DFT results

Compound, Space group, System, Functional, Remark, Highest-frequency Γ mode without LO–TO splitting [cm^-1], observed
Rb2Cd2AsBi, P4mm, -, DFT (PBEsol), without LO-TO splitting, 152, -
NaPbCoH6, Cm, -, MACE-MPA-0 (machine-learned potential), doubtful: it relaxed to a cell whose proportions differ from the given one's by over 8%; without LO-TO splitting, 1812, -
KSrSb, P63/mmc, -, DFT (PBEsol), without LO-TO splitting, 146, -
AlMnNi2C, P4/mmm, -, PET-OMat-S (machine-learned potential), without LO-TO splitting, 670, -
La2AgPtGa4Al8, I4/mmm, -, DFT (PBEsol), without LO-TO splitting, 355, -
Al4SnSiS2, I-4, -, PET-OMat-S (machine-learned potential), without LO-TO splitting, 416, -
trigonal Se, P3121, +3% uniaxial strain along [11-20], rev-vdW-DF2, without LO-TO splitting, 200, "unstrained Se (trigonal, P3121): highest zone-centre phonon = 29.5 meV (A1 mode, Raman)"
SrCaCu2As2, P-3m1, -, PET-OMAD-S (machine-learned potential), without LO-TO splitting, 226, -
TiPtGe, P2_1/m, -, DFT (PBEsol), without LO-TO splitting, 324, -
SrMgHg2In2, P-3m1, -, PET-OMat-S (machine-learned potential), without LO-TO splitting, 145, -
Co2WGe2, I4/mmm, -, DFT (PBEsol), without LO-TO splitting, 359, -
CoPt3, P4/mmm, -, rSCAN, without LO-TO splitting, 240, -
K2ZrTaS6, Fm-3m, -, MACE-MPA-0 (machine-learned potential), without LO-TO splitting, 419, -
CrW2CN2, I4/mmm, -, PET-OMat-S (machine-learned potential), without LO-TO splitting, 611, -
Ir2Ni2GeSi, P4mm, -, r2SCAN meta-GGA, without LO-TO splitting, 437, -
Ba2AuNiSb2, P-6m2, -, MACE-MPA-0 (machine-learned potential), without LO-TO splitting, 161, -
MnFe11Co4Pd2Ni2, I4mm, -, PET-OMat-S (machine-learned potential), without LO-TO splitting, 316, -
Mn2Co4GeSb, P4/mmm, -, PET-OMat-S (machine-learned potential), without LO-TO splitting, 278, -
Zr3SnN, Cmcm, -, MACE-MPA-0 (machine-learned potential), without LO-TO splitting, 405, -
Pb4SbAsBr2, I-4m2, -, DFT (PBEsol), without LO-TO splitting, 172, -
IrCo2Ni2, C2/m, -, PET-OMat-S (machine-learned potential), without LO-TO splitting, 259, -
ScPd6Ge2, P-62m, -, DFT (PBEsol), without LO-TO splitting, 272, -
C6H2B2Cl2O4, P-1, at 6 GPa, MACE-MPA-0+D3(BJ) (machine-learned potential), without LO-TO splitting, 3306, -
Ba2CdSeO6, Fm-3m, -, r2SCAN meta-GGA, without LO-TO splitting, 696, -
Tl5AuO2Se, P4/mmm, -, MACE-MPA-0 (machine-learned potential), without LO-TO splitting, 504, -
caesium cyanide (CsCN), R3m, -, PET-OMat-S (machine-learned potential), without LO-TO splitting, 2095, -
Sr2Ag2MgO2Se2, I4/mmm, -, PET-OMat-S (machine-learned potential), without LO-TO splitting, 480, -
Sr2HfAsO6, P21/c, -, MACE-MPA-0 (machine-learned potential), without LO-TO splitting, 694, -
Ba4Sn2Bi5, P2/m, -, PET-OMat-S (machine-learned potential), without LO-TO splitting, 129, -
Ru8Si, I4/mmm, -, DFT (PBEsol), without LO-TO splitting, 269, -
V8Cr, I4/mmm, -, DFT (PBEsol), without LO-TO splitting, 266, -
orthorhombic mercury monoxide, -, "+1.5% strain along [100], no Poisson relaxation", r2SCAN+D3(BJ), without LO-TO splitting, 584, -